Calculated properties

Calculations on the reaction SiH2Cl* → SiHCl* + H* (decomposition of an adsorbed fragment; the group's H moves to a surface Si atom that is bonded to its site, and its Si atom bonds to a surface Si atom that is bonded to its site) at neighbouring atoms of two dimers in one row (Si-SiH2Cl and Si-Cl) on otherwise adsorbate-free Si(001)-(2×1) (2.36 nm² cell) with transition-state theory on r2SCAN+rVV10 (remark: this method missed its lab check on barriers; a bare dimer is flat rather than buckled in some state) yield a log10 of the rate constant of crossing the barrier in s⁻¹ (400 °C) of 7.8, a log10 of the rate constant of crossing the barrier in s⁻¹ (600 °C) of 8.9, a log10 of the rate constant of crossing the barrier in s⁻¹ (800 °C) of 9.6 and a log10 of the rate constant of crossing the barrier in s⁻¹ (1000 °C) of 10.1.
With transition-state theory on HSE06-D3(BJ)//r2SCAN+rVV10, we obtain for the reaction O-SiMe2(NMe2)* + MeOH → O-SiMe2(OMe)* + HNMe2 (co-reactant's ligand exchange; following O-H* + SiMe2(NMe2)2 → O-SiMe2(NMe2)* + HNMe2; the grafted Si is bonded to one O of the surface) on OH-terminated α-cristobalite SiO₂(101), 4.9 single SiOH/nm² (1.63 nm² cell) (remark: r2SCAN+rVV10 missed its lab check on barriers; a higher saddle may lie on the way) a log10 of the rate constant of crossing the barrier in s⁻¹ (from the adsorbed state, 100 °C) of -4.9, a log10 of the rate constant of crossing the barrier in s⁻¹ (from the adsorbed state, 200 °C) of -1.2, a log10 of the rate constant of crossing the barrier in s⁻¹ (from the adsorbed state, 300 °C) of 1.2 and a log10 of the rate constant of crossing the barrier in s⁻¹ (from the adsorbed state, 400 °C) of 2.9.
Calculations on the reaction CH3* + H* → CH4(g) (recombinative desorption) at facing atoms of two dimer rows (Ge-CH3 and Ge-H) on Si(001)-(2×1):H surface, apart from the reacting sites (2.36 nm² cell) with transition-state theory on rev-vdW-DF2//r2SCAN+rVV10 (remark: r2SCAN+rVV10 missed its lab check on barriers; a state with two lone dangling bonds may have a lower, spin-polarized form) yield a log10 of the rate constant of crossing the barrier in s⁻¹ (from the start of the path, 400 °C) of -1.8, a log10 of the rate constant of crossing the barrier in s⁻¹ (from the start of the path, 600 °C) of 1.6, a log10 of the rate constant of crossing the barrier in s⁻¹ (from the start of the path, 800 °C) of 3.8 and a log10 of the rate constant of crossing the barrier in s⁻¹ (from the start of the path, 1000 °C) of 5.3.